First-principles data

Formula; Symmetry; Theory; Anisotropy constant K [MJ/m³]; Magnetocrystalline energy [meV per magnetic atom]
SrLaY2Fe; P4/mmm; r2SCAN + spin-orbit coupling; -0.19; -0.21
CaZr2IrO8; #65; r2SCAN + spin-orbit coupling; 5.08; 4.9